r2SCAN, harmonic predicts that AlC$_{2}$Ta$_{3}$ MAX phase has a min ω$_{opt}$(Γ) (r2SCAN, < 0 if imaginary) of 50 cm-1, a highest optical phonon frequency at the Gamma point calculated with r2SCAN without LO/TO splitting of 698 cm-1, a r2SCAN frequency of the softest cell-doubling mode (imaginary shown as negative) of 32 cm-1, a r²SCAN minimum phonon frequency (negative if imaginary, otherwise set to 0) of 0 cm-1, a maximum phonon wavenumber at the r2SCAN level of 703 cm-1 and an avg. phonon freq. (DFT, r2SCAN) of 339 cm-1. r2SCAN, harmonic predicts that AuCu I has a min ω$_{opt}$(Γ) (r2SCAN, < 0 if imaginary) of 149 cm-1, a highest optical phonon frequency at the Gamma point calculated with r2SCAN without LO/TO splitting of 193 cm-1, a r2SCAN frequency of the softest cell-doubling mode (imaginary shown as negative) of -18 cm-1, a r²SCAN minimum phonon frequency (negative if imaginary, otherwise set to 0) of -18 cm-1 and a maximum phonon wavenumber at the r2SCAN level of 202 cm-1.